Computed values

N12-SX predicts that NiPtAl12 (space group P-1) has a calculated band gap of 0.00 eV.

PET-OMat-S (machine-learned potential) predicts that GdTe2 (space group P4/nmm) (+1% uniaxial strain along [001]) has a volume of 30.2 Å³ per atom.

r2SCAN gives Cr8Ru intermetallic (space group I4/mmm) (-1.5% biaxial strain in the (001) plane) a lattice constant a of 8.421 Å, a lattice constant c of 2.873 Å, a density of 8.428 g/cm³, a mean distance to the nearest neighbour of 2.398 Å, a shortest distance from Ru to its first shell of neighbours of 2.509 Å and a longest distance from Ru to its first shell of neighbours of 2.873 Å.

optPBE-vdW gives Cu6Hf2TaAs6 (space group P-31m) (+3% biaxial strain in the (11-20) plane) a density of states within about 0.4 eV of the Fermi level of 0.395 states/eV per atom, an energy relative to the unstrained cell of 13.45 meV/atom and a mean in-plane stress, positive in tension of 4.190 GPa.

rev-vdW-DF2 predicts that Ti4TaS6Se4 (space group P3m1) has a volume of 19.9 Å³ per atom.

r2SCAN gives Pt8Zr (space group I4/mmm) an elastic constant C33 of 334.6 GPa, an elastic constant C44 of 107.7 GPa, a Poisson's ratio (Hill average) of 0.349, a longitudinal speed of sound in a polycrystal of 4.353 km/s, a transverse speed of sound in a polycrystal of 2.098 km/s and an elastic Debye temperature of 280.2 K.

LDA predicts that Sn2Ga3IrScY2 (space group Amm2) has a density of states within about 0.2 eV of the Fermi level of 0.319 states/eV per atom.

vdW-DF-C09 gives Ag2CaGe (silver calcium germanide) (space group Fm-3m) a bulk modulus of 73 GPa.

SevenNet-0 (machine-learned potential) predicts that Ba2TiSnS6 (barium titanium tin sulfide) (space group P4mm) (-2.4% biaxial strain in the (001) plane, other dimensions held) (remark: doubtful: it relaxed to a cell whose proportions differ from the given one's by over 8%) has an energy relative to the unstrained cell of 11.72 meV/atom and a mean in-plane stress, positive in tension of -3.111 GPa.

HSE06 gives BaPbO2 (barium lead oxide) (space group P4/mmm) a volume of 19.4 Å³ per atom.

r2SCAN gives CaReF6 (space group R-3) (-2.4% uniaxial strain along [0001]) (remark: doubtful: it relaxed to a cell whose proportions differ from the given one's by over 8%) a volume of 15.8 Å³ per atom.

SevenNet-l3i5 (machine-learned potential) gives FePt3Ni8 intermetallic (space group P2/m) (+1.5% biaxial strain in the (100) plane) a volume of 12.3 Å³ per atom.

PBEsol gives LiNbCoAl intermetallic (space group F-43m) an extinction coefficient at 193 nm of 2.522 and a birefringence (extraordinary less ordinary index) of 0.000.

PBEsol predicts that MnCoGa (space group I4mm) has an elastic constant C12 of 101.5 GPa, an elastic constant C13 of 125.8 GPa, an elastic constant C33 of 199.7 GPa, an elastic constant C44 of 103.4 GPa, a largest spin moment on one atom of 2.932 μB and a magnetocrystalline anisotropy (positive for an easy axis) of 0.048 meV/atom.

r²SCAN+rVV10 gives FePd2PtNi4 intermetallic (space group Pmmm) a density of states within about 0.2 eV of the Fermi level of 0.943 states/eV per atom, a spin polarisation near the Fermi level of -68.81 % and a largest spin moment on one atom of 3.316 μB.

HSE06 predicts that Ga3AlAsSb3 (space group R3m) (remark: doubtful: it includes the strain energy of another functional's geometry) has a formation energy of -0.29 eV per atom.

r2SCAN gives Pd5AuBi4 intermetallic (space group Immm) (+1.5% shear strain between [010] and [001]) a density of states within about 0.2 eV of the Fermi level of 0.445 states/eV per atom, an energy relative to the unstrained cell of 0.219 meV/atom and a shear stress of 0.218 GPa.

r²SCAN+rVV10 gives Sn2MoS2Se4 (space group C2/m) a volume of 24.0 Å³ per atom.

SevenNet-l3i5 (machine-learned potential) predicts that Sb4Te3 (space group R-3m) has a bulk modulus of 32 GPa.

PBEsol predicts that 2H-barium nickel trioxide (space group P6_3/mmc) has a mean electron effective mass of 1.28 electron masses.

r2SCAN gives Sc4N (scandium nitride) (space group Cmce) a density of states within about 0.2 eV of the Fermi level of 1.715 states/eV per atom.

r²SCAN+D3(BJ) gives GaAl5In2Te4S4 (space group Cm) (+3.6% biaxial strain in the (100) plane) an energy relative to the unstrained cell of 19.68 meV/atom and a mean in-plane stress, positive in tension of 3.037 GPa.

PET-OMat-S (machine-learned potential) predicts that Hf2CoIn intermetallic (space group P4/mmm) (remark: without LO-TO splitting) has a highest zone-center phonon frequency of 161 cm⁻¹.

PBEsol predicts that Na2AlGaSSe3 (space group P1) (on the lattice of Cu2AlGaSSe3) has a mean electron effective mass of 0.24 electron masses.